Computed values

Q: What does hybrid DFT (HSE06) give for InGaAl4P2Sb4 (Cm, no. 8)?
A: The ρ is 4.330 g cm⁻³, the mean distance to the closest neighbouring atom is 2.487 Å, the lattice parameter a is 7.342 Å, the lattice constant b is 12.68 Å, the lattice parameter c is 7.342 Å and the ∠(a, c) of the conventional cell is 109.2 degrees.